Computed values

[r²SCAN] strontium hexafluorozirconate (SrZrF₆) (space group Cmme) (remark: has imaginary modes): frequency of the most unstable phonon mode = -20 cm-1, phonon cut-off frequency ν_max = 612 cm-1, highest zone-centre LO frequency = 612 cm-1
[r²SCAN] LaSiF₇ (space group P2₁/m) (remark: has imaginary modes): frequency of the most unstable phonon mode = -47 cm-1, phonon cut-off frequency ν_max = 861 cm-1, highest zone-centre LO frequency = 861 cm-1
[r2SCAN+rVV10] Sr₂SnTe₂S₂ (space group P2₁/m) (remark: has imaginary modes): frequency of the most unstable phonon mode = -20 cm-1, phonon cut-off frequency ν_max = 361 cm-1, highest zone-centre LO frequency = 360 cm-1
[r2SCAN+rVV10] TaS2 (space group R-3m) (remark: has imaginary modes): frequency of the most unstable phonon mode = -67 cm-1, phonon cut-off frequency ν_max = 385 cm-1
[r²SCAN] beta′-NbRu (remark: has imaginary modes): frequency of the most unstable phonon mode = -103 cm-1, phonon cut-off frequency ν_max = 229 cm-1
[r2SCAN+rVV10] Ag₂GeTeS₂ (space group Imm2) (remark: has imaginary modes): frequency of the most unstable phonon mode = -8 cm-1, phonon cut-off frequency ν_max = 419 cm-1, highest zone-centre LO frequency = 419 cm-1
[r2SCAN+rVV10] Ca2SnGeSe4 (space group P2/m) (remark: has imaginary modes): frequency of the most unstable phonon mode = -60 cm-1, phonon cut-off frequency ν_max = 254 cm-1, highest zone-centre LO frequency = 254 cm-1
[r2SCAN+U] SrCaFeO₄ (strontium calcium iron oxide) (space group I4mm) (remark: has imaginary modes): frequency of the most unstable phonon mode = -329 cm-1